Within optB88-vdW, PtTiSi (F-43m) is found to have a theoretical minimum vertical band gap of 1.715 eV.
pyrite-type CdS<sub>2</sub>(001) surface (6.3 Å thick) was studied in PBE+rVV10L, where its EA equals 3.89 eV.
Ti at the Nb position (site 2 of 2) in Nb<sub>3</sub>Sb (P4<sub>2</sub>/mmc) (16.7% Ti-doped, under -1.6% (001) epitaxial strain) was studied in GGA-PBEsol (remark: doubtful), where its DOS within ~0.4 eV of E<sub>F</sub> equals 0.789 states/eV per atom.
AlGa<sub>2</sub>As<sub>3</sub>(11-20) surface (P3m1) (4.0 Å thick) was studied in GGA-PBEsol, where its ionization potential (IP) equals 5.39 eV.
Within r2SCAN+D4, Zn<sub>3</sub>HgS<sub>4</sub> (P-4m2) (biaxially strained by +1.2% in the ordered crystal's own (001) plane) is found to have a theoretical maximum gap around the Fermi energy of 1.607 eV and a theoretical energy separation between the highest filled and lowest empty states of 1.607 eV.
Within GGA-PBEsol, AlGaO<sub>3</sub>(11-20) surface (R3c) (4.9 Å thick) is found to have an average nearest-neighbor distance of 1.832 Å, a slab thickness between the outermost nuclei of 4.252 Å and a shortest nearest-neighbor distance of 1.758 Å.
CdTi<sub>2</sub>(110) surface (I4/mmm) (10.1 Å thick) was studied in GGA-PBE, where its surface energy σ equals 1.63 J/m2.
Nb<sub>2</sub>Ta<sub>4</sub>N<sub>3</sub> (Cm) was studied in GGA-PBEsol, where its DOS within ~0.4 eV of E<sub>F</sub> equals 0.379 states/eV per atom.